DFT results

Within r2SCAN+rVV10, CsPaS3 in Pm-3m is found to have a cell volume per atom of 29.2 Å^3/atom.
ZrMnF6 in P6_3/mmc, no. 194 was studied in r2SCAN+U, where its net magnetic moment μ equals 0.00 μB/atom.
Within DFT (r2SCAN), MgPdPtCu in F-43m is found to have a net magnetic moment μ of 0.00 μB/atom.
Within r2SCAN+U, MnLi2SiO4 in Pc, no. 7 is found to have a maximum on-site magnetic moment of 4.05 μ_B, a volume magnetization μ_0M of 0.00 T and a min(E_non-FM) − E_FM of -4 meV per magnetic atom.
PdLi6Br8 in Fm-3m, no. 225 was studied in r2SCANh, where its r2SCANh band gap equals 1.73 eV and its minimum direct gap minus fundamental gap from r2SCANh equals 0.15 eV.
Pt3Ru in Pm-3m, no. 221 was studied in DFT (r2SCAN), where its energy above the convex hull of competing phases equals 53 meV per atom and its density of states at the Fermi energy equals 0.96 per eV per atom.
CsLiZnS2 in P4222 was studied in r2SCAN+rVV10, where its E_f equals -1.36 eV per atom.
Co2MnO5 in C2/c was studied in DFT (PBE), where its cell volume per atom equals 9.1 Å^3/atom.
Within DFT (r2SCAN), CdSr2Na in Fm-3m, no. 225 is found to have a net magnetic moment μ of 0.00 μB/atom.
Cu3Au-type Pt3Hf was studied in DFT (r2SCAN), where its net magnetic moment μ equals 0.00 μB/atom.
Sr2MgO2Cl2 in C2/m was studied in r2SCAN+rVV10, where its net magnetic moment μ equals 0.00 μB/atom.
double perovskite MgBa2TeO6 was studied in r2SCAN+D3, where its E_f equals -2.61 eV per atom.